DFT results

## alpha-quartz SiO2 [P3221], Zr on Si's site next to a vacancy of O, charge +1, spin 1/2, about C1 symmetry, nucleus: O with 1 Si at 1.63 Å and 1 Zr at 1.89 Å, 4.57 Å from the atom with the most spin
HSE results
remark: this charge is never the stable one
principal ¹⁷O hyperfine value (smallest in size): 0.85 MHz
principal ¹⁷O hyperfine value (middle in size): 1.50 MHz
principal ¹⁷O hyperfine value (largest in size): -5.30 MHz
core-polarization part of the isotropic ¹⁷O hyperfine coupling: 1.52 MHz